Simulation summary

crystal  space group  case  functional  remark  result
TiNiAl6  C2  -2.4% uniaxial strain along [100]  WC  -  average DOS within approximately ±0.4 eV of the Fermi level 0.403 states/eV per atom
VFe5S8  Pm  -  LAK  -  average DOS within approximately ±0.4 eV of the Fermi level 0.602 states/eV per atom
BaSr3Au4Pb4  C2/m  at the lattice parameters of BaSr3Au4Sn4  DFT-LDA  doubtful: it relaxed to a cell whose proportions differ from the given one's by over 8%  average DOS within approximately ±0.4 eV of the Fermi level 0.484 states/eV per atom
Ba2SrCu3As3  R32  R32 atomic arrangement with 67% mixed pairs  r2SCAN+SOC  -  average DOS within approximately ±0.4 eV of the Fermi level 0.226 states/eV per atom
Cd4Sn3S7  Imm2  -  rev-vdW-DF2  -  average DOS within approximately ±0.4 eV of the Fermi level 0.115 states/eV per atom
niobium(IV) telluride  P-6m2  -  HSE06+D3(BJ)  -  average DOS within approximately ±0.4 eV of the Fermi level 0.594 states/eV per atom
Ti2VTe4  P-1  (001)-plane biaxial strain: +2.4%  GGA-PBEsol  -  average DOS within approximately ±0.4 eV of the Fermi level 0.780 states/eV per atom; highest spin moment of any atom 1.873 μ_B; E_strained − E_unstrained 7.522 meV per atom; average in-plane stress (tensile positive) 2.079 GPa
CoNi3Si4  Pmc21  under biaxial strain of -4.5% in the (001) plane, other dimensions fixed  rSCAN  -  average DOS within approximately ±0.4 eV of the Fermi level 0.243 states/eV per atom
ZrTi3N2  Imma  -  GGA-PBEsol  -  average DOS within approximately ±0.4 eV of the Fermi level 0.533 states/eV per atom
BaPbHfNbO6  P4/nmm  -  r²SCAN  doubtful: the average over energy may be far from the value at the Fermi level itself, and can even change the other way  average DOS within approximately ±0.4 eV of the Fermi level 0.329 states/eV per atom
HfTiFe4  P-3m1  -  optB86b-vdW+SOC  doubtful  average DOS within approximately ±0.4 eV of the Fermi level 1.048 states/eV per atom; highest spin moment of any atom 1.807 μ_B; largest absolute orbital contribution to an atom's magnetic moment 0.072 μ_B
MgPd4Zn2Ga  P4/mmm  -  GGA-PBEsol  doubtful: it relaxed to a cell whose proportions differ from the given one's by over 8%  average DOS within approximately ±0.4 eV of the Fermi level 0.297 states/eV per atom
La2Rh2SiGeN2  Imma  at 5 GPa  GGA-PBEsol  -  average DOS within approximately ±0.4 eV of the Fermi level 0.372 states/eV per atom
LaCoNb2O7Br  P4/mmm  (001)-plane biaxial strain: +1.5%  GGA-PBEsol  -  average DOS within approximately ±0.4 eV of the Fermi level 0.361 states/eV per atom; spin polarisation in the vicinity of the Fermi level -68.52 %; highest spin moment of any atom 2.422 μ_B; E_strained − E_unstrained 4.038 meV per atom; average in-plane stress (tensile positive) 3.109 GPa
MnNi12Ag3  P4/mmm  -  HSE12s  doubtful: the cells may be in different spin or electronic states, so their differences needn't come from the stated change  average DOS within approximately ±0.4 eV of the Fermi level 0.343 states/eV per atom; spin polarisation in the vicinity of the Fermi level -49.63 %; highest spin moment of any atom 4.038 μ_B
VSn3Se8  P-3m1  -  TM  -  average DOS within approximately ±0.4 eV of the Fermi level 0.312 states/eV per atom; spin polarisation in the vicinity of the Fermi level 67.54 %; highest spin moment of any atom 1.546 μ_B
Ta4Co7Ag  R-3m  -3% axial strain in the [1-100] direction  HSEsol  -  average DOS within approximately ±0.4 eV of the Fermi level 0.544 states/eV per atom; spin polarisation in the vicinity of the Fermi level 13.52 %; highest spin moment of any atom 2.098 μ_B
Al8Te3Se  Amm2  -  HISS  -  average DOS within approximately ±0.4 eV of the Fermi level 0.248 states/eV per atom
ZrMn3Pd12  P4/mmm  -  GGA-PBEsol  -  average DOS within approximately ±0.4 eV of the Fermi level 0.823 states/eV per atom; spin polarisation in the vicinity of the Fermi level 11.89 %; highest spin moment of any atom 3.858 μ_B
Mn3Cd11  C2/m  -  DFT-LDA  -  average DOS within approximately ±0.4 eV of the Fermi level 0.646 states/eV per atom; spin polarisation in the vicinity of the Fermi level -54.62 %; highest spin moment of any atom 3.524 μ_B
Au3Ag2Zn  Cmmm  -  GGA-PBEsol  -  average DOS within approximately ±0.4 eV of the Fermi level 0.275 states/eV per atom
Ti3ZrS3Se5  Cm  at 8 GPa  OFR2  doubtful: the average over energy may be far from the value at the Fermi level itself, and can even change the other way  average DOS within approximately ±0.4 eV of the Fermi level 0.271 states/eV per atom
TiAlMo12  P2/m  -  r²SCAN  -  average DOS within approximately ±0.4 eV of the Fermi level 0.596 states/eV per atom
C4H6Te4  P21/c  -  r2SCAN+SOC  -  average DOS within approximately ±0.4 eV of the Fermi level 0.117 states/eV per atom
AuSbAs  P213  -  N12  -  average DOS within approximately ±0.4 eV of the Fermi level 0.402 states/eV per atom
Ti8CoPd3  P4/mmm  -  r²SCAN  -  average DOS within approximately ±0.4 eV of the Fermi level 0.686 states/eV per atom; spin polarisation in the vicinity of the Fermi level 2.53 %; highest spin moment of any atom 1.194 μ_B
CaMg5AlGa  C2/c  -  optB86b-vdW  -  average DOS within approximately ±0.4 eV of the Fermi level 0.398 states/eV per atom
Rh6CoNiAl8  I4/mmm  -  MN12-L  -  average DOS within approximately ±0.4 eV of the Fermi level 0.332 states/eV per atom
ZrCoSi  Pnma  +3% biaxial strain in the (100) plane  mBEEF  -  average DOS within approximately ±0.4 eV of the Fermi level 0.707 states/eV per atom
Pd3Au2Al  Cmmm  (001)-plane biaxial strain: -1%  r²SCAN  -  average DOS within approximately ±0.4 eV of the Fermi level 0.280 states/eV per atom; E_strained − E_unstrained 1.015 meV per atom; average in-plane stress (tensile positive) -0.991 GPa
Ga2AlNAs2  P3m1  at the lattice parameters of Ga2AlNP2  DFT-LDA  -  average DOS within approximately ±0.4 eV of the Fermi level 0.083 states/eV per atom
CuCr5Se8  F-43m  -  WC  -  average DOS within approximately ±0.4 eV of the Fermi level 0.306 states/eV per atom; spin polarisation in the vicinity of the Fermi level 93.53 %; highest spin moment of any atom 3.481 μ_B